{"formula": "Nb2CS MAX phase", "sg": "P63/mmc", "xc": "LDA (VWN)", "electronic DOS in a window of about ±0.2 eV centered on the Fermi energy [states/eV per atom]": 0.419}
{"formula": "rock-salt ScP", "sg": "Fm-3m", "xc": "rev-vdW-DF2", "electronic DOS in a window of about ±0.2 eV centered on the Fermi energy [states/eV per atom]": 0.125}
{"formula": "trigonal indium aluminum arsenide In2AlAs3", "sg": "P-3m1", "xc": "r²SCAN", "electronic DOS in a window of about ±0.2 eV centered on the Fermi energy [states/eV per atom]": 0.457}
{"formula": "trigonal Pt-Cu-Al compound PtCuAl2", "sg": "P3m1", "xc": "WC", "electronic DOS in a window of about ±0.2 eV centered on the Fermi energy [states/eV per atom]": 0.350}
{"formula": "MoP", "sg": "P-6m2", "xc": "LAK", "electronic DOS in a window of about ±0.2 eV centered on the Fermi energy [states/eV per atom]": 0.373, "average electron speed at the Fermi level [10⁵ m/s]": 6.302}
{"formula": "Ti2PtAl", "sg": "I4/mmm", "xc": "PBEsol", "electronic DOS in a window of about ±0.2 eV centered on the Fermi energy [states/eV per atom]": 1.193, "average electron speed at the Fermi level [10⁵ m/s]": 3.364, "unscreened plasma energy averaged over polarisation directions [eV]": 5.367, "ab-plane unscreened plasma frequency [eV]": 5.761, "c-axis unscreened plasma energy [eV]": 4.477, "direction-averaged ρλ [10⁻¹⁶ Ω m²]": 6.984}
{"formula": "NaCl-type hafnium monocarbide", "xc": "PBEsol", "electronic DOS in a window of about ±0.2 eV centered on the Fermi energy [states/eV per atom]": 0.145, "unscreened plasma energy averaged over polarisation directions [eV]": 3.549, "direction-averaged ρλ [10⁻¹⁶ Ω m²]": 27.08}
{"formula": "GeP3", "sg": "R-3m", "xc": "WC", "electronic DOS in a window of about ±0.2 eV centered on the Fermi energy [states/eV per atom]": 0.217}